DFT results

Crystal  System  Theory  Remark  ¹⁷O quadrupolar coupling constant C_Q [MHz]  Electric-field-gradient (EFG) asymmetry η
InGaZnO4 with an amorphous structure  O atom (bonded to 1 In and 2 Ga; 3.51 Å from the defect) at an O vacancy (charge 0; the missing O was bonded to 2 In and 2 Zn; nearest metals In at 1.4 Å, Zn at 1.8 Å, In at 2.4 Å, Zn at 2.8 Å and In at 3.8 Å)  DFT (r2SCAN)  such values missed their lab check; a learned potential made the glass  5.43  0.34